First-principles data

Crystal, Symmetry, Theory, Result
ordered Ca2MgSb0.5As0.5Bi, Cm, PET-MAD-S 1.6 (machine-learned potential), modulus of rigidity (Hill average) 24.74 GPa; polycrystalline Young's modulus (Hill) 60.56 GPa; νH 0.224; polycrystalline longitudinal elastic wave velocity vl 3.860 km/s; transverse wave speed cT in a polycrystalline solid 2.302 km/s; ΘD (elastic) 246.1 K
ordered GaP0.25As0.25Sb0.5, Pmm2, PBEsol, modulus of rigidity (Hill average) 35.02 GPa; polycrystalline Young's modulus (Hill) 88.11 GPa; νH 0.258; Vickers hardness (empirical model) 5.288 GPa; polycrystalline longitudinal elastic wave velocity vl 4.519 km/s; transverse wave speed cT in a polycrystalline solid 2.581 km/s
Al2ZnLaSi, I4mm, MACE-MPA-0 (machine-learned potential), modulus of rigidity (Hill average) 41.80 GPa; polycrystalline Young's modulus (Hill) 107.8 GPa; elastic stiffness constant C11 131.6 GPa; elastic stiffness constant C12 57.54 GPa; elastic stiffness constant C13 64.50 GPa; elastic stiffness constant C33 130.4 GPa
defect chalcopyrite Al2HgSe4, -, PBEsol, modulus of rigidity (Hill average) 20.21 GPa; polycrystalline Young's modulus (Hill) 51.21 GPa; elastic stiffness constant C11 53.24 GPa; elastic stiffness constant C12 23.81 GPa; elastic stiffness constant C13 30.67 GPa; elastic stiffness constant C33 53.72 GPa
Ti4PdAg3, P4/mmm, MACE-MPA-0 (machine-learned potential), modulus of rigidity (Hill average) 37.13 GPa; polycrystalline Young's modulus (Hill) 101.2 GPa; elastic stiffness constant C11 156.8 GPa; elastic stiffness constant C12 93.48 GPa; elastic stiffness constant C13 110.9 GPa; elastic stiffness constant C33 172.2 GPa
Li2KAs, R3m, PBEsol, modulus of rigidity (Hill average) 11.75 GPa; polycrystalline Young's modulus (Hill) 29.76 GPa; elastic stiffness constant C11 67.31 GPa; elastic stiffness constant C12 10.30 GPa; elastic stiffness constant C13 0.63 GPa
Bi2InTl3Ba4As2, Cm, MACE-MPA-0+D3(BJ) (machine-learned potential), modulus of rigidity (Hill average) 17.53 GPa; polycrystalline Young's modulus (Hill) 44.43 GPa; highest Gamma-point phonon wavenumber of the calculated cell 125.8 cm^-1; alloy formation enthalpy from the Cm parent compounds Ba4Tl3InAs4 and Ba4Tl3InBi4 14.35 meV atom⁻¹; νH 0.268; polycrystalline longitudinal elastic wave velocity vl 2.792 km/s
thortveitite-type cadmium pyrovanadate, -, PET-OMAD-S (machine-learned potential), modulus of rigidity (Hill average) 26.33 GPa; polycrystalline Young's modulus (Hill) 72.07 GPa; νH 0.368; polycrystalline longitudinal elastic wave velocity vl 5.167 km/s; transverse wave speed cT in a polycrystalline solid 2.358 km/s; ΘD (elastic) 328.4 K
Y3LaCa3O9, R3, PBEsol, modulus of rigidity (Hill average) 37.70 GPa; polycrystalline Young's modulus (Hill) 101.7 GPa; elastic stiffness constant C11 195.6 GPa; elastic stiffness constant C12 90.78 GPa; elastic stiffness constant C13 57.40 GPa
HgSiSbH, P3m1, rev-vdW-DF2, modulus of rigidity (Hill average) 9.34 GPa; polycrystalline Young's modulus (Hill) 23.20 GPa; elastic stiffness constant C11 56.00 GPa; elastic stiffness constant C12 12.49 GPa; elastic stiffness constant C13 6.31 GPa
Al3PNSb, P3m1, PET-OMAD-S (machine-learned potential), modulus of rigidity (Hill average) 17.83 GPa; polycrystalline Young's modulus (Hill) 49.49 GPa; elastic stiffness constant C11 76.40 GPa; elastic stiffness constant C12 58.05 GPa; elastic stiffness constant C13 70.71 GPa; elastic stiffness constant C33 163.8 GPa
AlRbTe2, C2/c, SevenNet-l3i5 (machine-learned potential), modulus of rigidity (Hill average) 4.02 GPa; polycrystalline Young's modulus (Hill) 10.49 GPa; νH 0.305; polycrystalline longitudinal elastic wave velocity vl 1.962 km/s; transverse wave speed cT in a polycrystalline solid 1.039 km/s; ΘD (elastic) 100.2 K